Calculations on neutral O_i in trigonal KInW2O8 (potassium indium tungstate) [P-3m1, No. 164] (periodic cell with 36 atoms) with DFT-PBEsol yield a calculated widest gap near the Fermi level of 3.462 eV and a calculated gap between filled and empty levels of 3.462 eV.
Calculations on rhombohedral CdIn2GeO6 [R3, No. 146] with DFT-r2SCAN yield a calculated widest gap near the Fermi level of 1.641 eV and a calculated gap between filled and empty levels of 1.641 eV.
Calculations on monoclinic Cu2HgGeS2Se2 [C2, No. 5] with r2SCANh yield a calculated widest gap near the Fermi level of 0.717 eV and a calculated gap between filled and empty levels of 0.717 eV.
Calculations on Cd substituting for Y in YSc2InN4 [C2/m] (1 in 4) with mTASK yield a calculated widest gap near the Fermi level of 2.142 eV and a calculated gap between filled and empty levels of 0.000 eV.
With DFT-r2SCAN, we obtain for P_S in tetragonal Cd4MnS4Se [I-4, No. 82] (dopant: P, 8.33%) a calculated widest gap near the Fermi level of 0.734 eV and a calculated gap between filled and empty levels of 0.112 eV.
Calculations on Zr_Lu (site 2 of 3) in rhombohedral Lu2Te3 (lutetium(III) telluride) [R-3, No. 148] (1/12 substitution) with N12 yield a calculated widest gap near the Fermi level of 0.509 eV and a calculated gap between filled and empty levels of 0.000 eV.
Calculations on neutral Vac_Ge (site 2 of 2) in orthorhombic Si3CGe2 [C2221, No. 20] (periodic cell with 24 atoms) with DFT-HSE06 yield a calculated widest gap near the Fermi level of 0.294 eV and a calculated gap between filled and empty levels of 0.294 eV.
Calculations on a neutral Se vacancy (site 2 of 3) in Zn8S4Se3Te [P3m1] (48-atom cell) with DFT-HSE06 yield a calculated widest gap near the Fermi level of 1.165 eV and a calculated gap between filled and empty levels of 1.165 eV.